DFT results

* a-InGaO (In:Ga = 1:1), Ga atom (bonded to 4 O; 3.72 Å from the defect) at an O vacancy (charge +2; the missing O was bonded to 2 In and 1 Ga; nearest metals In at 2.2 Å, In at 2.4 Å, Ga at 2.8 Å, Ga at 3.1 Å and Ga at 3.4 Å): LAK on r2SCAN geometries (remark: such values missed their lab check; a learned potential made the glass; includes a lasting rearrangement of the glass) ⁷¹Ga NMR quadrupolar coupling parameter C_Q 18.9 MHz